Computed values

We ran DFT-r2SCAN on Sc<sub>17</sub>Ir<sub>6</sub>VO<sub>36</sub> [P1, triclinic] and found that its average volume per atom is 11.7 Å^3/atom.

When α-strontium metasilicate is calculated with G0W0@r²SCAN (with r²SCAN's spin-orbit coupling added), the calculated minimum direct band gap (G0W0+SOC) is 7.90 eV and the calculated direct QP gap minus fundamental QP gap (G_0W_0, SOC included) is 0.05 eV.

We ran the Bethe-Salpeter equation (on r²SCAN's bands) on Sr<sub>6</sub>ZrO<sub>8</sub> [Fm-3m, cubic] (gap: HSE06) and found that its BSE-calculated electron–hole binding energy of the lowest-lying spin-singlet exciton is 0.781 eV, its energy of the first bright exciton relative to the lowest singlet exciton is 40 meV, its energy of the first non-dark singlet exciton relative to the lowest singlet is 40 meV, its total oscillator strength of the lowest bright exciton is 2.10 per nm³, its first bright exciton's oscillator strength in its most strongly absorbed polarisation is 2.1 per nm³ and its exciton singlet–triplet splitting is 97.8 meV.

We ran r²SCANh on ZrSn<sub>24</sub>Ge<sub>7</sub>O<sub>40</sub> [P1, triclinic] and found that its average volume per atom is 16.7 Å^3/atom.

When Zr<sub>8</sub>C<sub>3</sub>N<sub>4</sub> [C2/m, monoclinic] is calculated with DFT-r2SCAN, the elongation of the equilibrium morphology is 1.03, the flatness of the equilibrium crystal habit is 1.003, the area-weighted mean surface energy from the Wulff construction is 1.68 J m⁻², the formation energy at a particle size of 5 nm is -1.284 eV atom⁻¹ and the sphericity (Wulff construction) is 0.81.

When Bi<sub>2</sub>MgMnO<sub>6</sub> [R3, rhombohedral] is calculated with r²SCAN+U, the bulk modulus K is 114 GPa.

When a Cu interstitial (Cu<sub>i</sub>) in MgHgSeS [R3m, rhombohedral] is calculated with a hydrogen-like model (on r²SCAN+rVV10's band mass) (remark: a hydrogen-like estimate), the position of the defect's donor level below E<sub>CBM</sub> is 0.01 eV and the depth of the deepest CTL from the closest band edge is 0.01 eV.

When Bi<sub>2</sub>In<sub>4</sub>Se<sub>9</sub> [P2<sub>1</sub>/m, monoclinic] is calculated with a calculation of effective masses (r²SCAN on HSE06+D3's structure, without spin-orbit coupling), the splitting between the top two valence bands at the VBM is 0.10 eV.

We ran DFT-HSE06 on Ag<sub>8</sub>Cu<sub>8</sub>Zn<sub>8</sub>Sn<sub>7</sub>WSe<sub>32</sub> [I-4, tetragonal] and found that its calculated bandgap energy is 0.61 eV.

We ran DFT-r2SCAN on the (201) surface of Ti2Si [I4/mcm] and found that its workfunction is 3.66 eV.

When Pd<sub>2</sub>AgGa [P4/mmm, tetragonal] is calculated with DFT-r2SCAN, the average volume per atom is 15.2 Å^3/atom.

When Zr<sub>5</sub>O<sub>2</sub> [C2/c, monoclinic] is calculated with DFT-PBEsol, the average volume per atom is 16.6 Å^3/atom.

We ran DFT-r2SCAN on EuY [R3m, rhombohedral] and found that its magnetic moment per atom is 0.00 Bohr magnetons per atom.

We ran DFT-r2SCAN on nickel tungstate [Cmmm, orthorhombic] and found that its density ρ is 7.98 g cm⁻³ and its atomisation energy per atom is 5.87 eV atom⁻¹.

When LiGdTe<sub>2</sub> [R-3m, rhombohedral] is calculated with DFT-HSE06, the calculated bandgap energy is 1.29 eV.

We ran DFT-r2SCAN on Ca2Ni9Ga [Cmmm] (remark: the magnetic order is undecided) and found that its magnetic moment per atom is 0.27 Bohr magnetons per atom.

We ran DFT-r2SCAN on LaGaTe<sub>2</sub> [Pmc2<sub>1</sub>, orthorhombic] and found that its density ρ is 6.05 g cm⁻³, its formation energy with respect to competing phases is 57 meV per atom, its atomisation energy per atom is 4.06 eV atom⁻¹ and its D(E<sub>F</sub>) is 0.09 per eV per atom.

When the (201) face of Ni<sub>2</sub>PtSi [P4/mbm, tetragonal] is calculated with RPBE, the RPBE ΔE<sub>ads</sub>(*H) is -0.45 eV, the RPBE ΔE<sub>ads</sub>(*S) is -1.222 eV and the ΔE_H* − ΔE_S* (RPBE) is 0.78 eV.

We ran r²SCAN+rVV10 on Co<sub>2</sub>Ir [Cm, monoclinic] and found that its largest atomic magnetic moment is 2.07 Bohr magnetons, its volume magnetization μ<sub>0M</sub> is 1.39 T, its absolute DOS spin polarization at E<sub>F</sub> is 43 % and its E(lowest non-FM order) − E(FM) is 70 meV per magnetic atom.

We ran DFT-HSE06 on magnesium selenate [Cmcm, orthorhombic] and found that its calculated lowest direct bandgap is 5.57 eV, its calculated fundamental gap including spin–orbit effects is 5.48 eV, its density ρ is 3.77 g cm⁻³ and its formation energy with respect to competing phases is -57 meV per atom.

When the (110) surface of Ca3Bi2O [Cmcm] is calculated with r²SCAN+rVV10, the workfunction is 3.95 eV.

When interstitial Na in La3InO6 [Cmc21] is calculated with r²SCAN, against HSE06's band edges, the position of the defect's donor level below E<sub>CBM</sub> is 0.75 eV, the acceptor charge transition level referenced to the VBM is 3.71 eV and the depth of the deepest CTL from the closest band edge is 0.75 eV.

We ran r²SCAN+rVV10 on Sn4(CO3)I6·H2O [P21/m] and found that its density ρ is 5.16 g cm⁻³, its formation energy with respect to competing phases is 93 meV per atom and its atomisation energy per atom is 3.58 eV atom⁻¹.

We ran DFT-PBEsol on the (112) surface of Nb5V2 [I4/mmm] and found that its workfunction is 4.18 eV.

We ran the study of a defect (r²SCAN+rVV10, against HSE06's band edges) on interstitial Co in Sn2Te5 [C2/m] and found that its E<sub>f</sub>(defect) at E<sub>F</sub> = (E<sub>V</sub> + E<sub>C</sub>)/2 for the most favorable chemical potentials is 1.67 eV and its ΔE<sub>f</sub> of the interstitial (E<sub>F</sub> at mid-gap, μ of the pure element) is 1.09 eV.

We ran DFT-r2SCAN on the (221) face of Fe<sub>3</sub>Ir<sub>5</sub> [Cmmm, orthorhombic] and found that its adsorption energy E<sub>ads</sub> of O at the r2SCAN level is -0.18 eV, its adsorption energy E<sub>ads</sub> of N at the r2SCAN level is -0.76 eV and its r2SCAN adsorption energy of N relative to that of O is -0.584 eV.

We ran HSE06+D3 on Cd<sub>4</sub>TeSe<sub>2</sub>S [I-42m, tetragonal] and found that its E<sub>f</sub> is -0.64 eV atom⁻¹.

When the (001) face of Mg<sub>16</sub>Hf<sub>7</sub>NbO<sub>32</sub> [C2/m, monoclinic] is calculated with DFT-r2SCAN, the surface energy is 0.82 J m⁻².

When Ba3SnO5 [Amm2] is calculated with DFT-r2SCAN, the E<sub>f</sub> is -2.64 eV atom⁻¹.

When roquesite (copper indium sulfide) is calculated with DFT-HSE06, the calculated lowest direct bandgap is 1.22 eV. In the lab, it shows a band gap of 1.5 eV (tetragonal, direct).

When hexagonal Pd<sub>2</sub>Ge (spin polarization neglected) is calculated with DFT-r2SCAN, the E<sub>f</sub> is -0.52 eV atom⁻¹.

We ran DFT-r2SCAN on bcc silver (spin polarization neglected) and found that its E<sub>f</sub> is 0.03 eV atom⁻¹.